DFT results

r2SCAN gives PbSn2S3 (P-3m1) a bulk modulus of 58 GPa.
MACE-MPA-0 (machine-learned potential) predicts that Hf2Ti2O (P4/mmm) has a bulk modulus of 138 GPa.
PBEsol predicts that PbMg3Zn2Se6 (Cm) has a bulk modulus of 51 GPa.
PBEsol+D3 predicts that RbLiTeI6 (P312) (remark: doubtful: it relaxed to a cell whose proportions differ from the given one's by over 8%) has a bulk modulus of 15 GPa.
PBEsol predicts that Nb4TiMo (P-3m1) has a bulk modulus of 183 GPa.
PET-OMat-S (machine-learned potential) predicts that Mg8In (I4/mmm) has a bulk modulus of 35 GPa.
MACE-MPA-0 (machine-learned potential) gives MgZn2In2O6 (R3m) a bulk modulus of 121 GPa.
PET-OMat-S (machine-learned potential) predicts that ordered CuIn0.5Ga0.5SeS (Fmm2) has a bulk modulus of 63 GPa.
PBEsol+D3(BJ) predicts that BaSnSb2O8 (P-3m1) has a bulk modulus of 65 GPa.
PBEsol predicts that Mo8CuAg (P-1) has a bulk modulus of 241 GPa.
PET-OMat-S (machine-learned potential) gives ZrTa2Rh9 (P-3m1) a bulk modulus of 242 GPa.
PBEsol predicts that Al5As3O3 (Pmm2) has a bulk modulus of 75 GPa.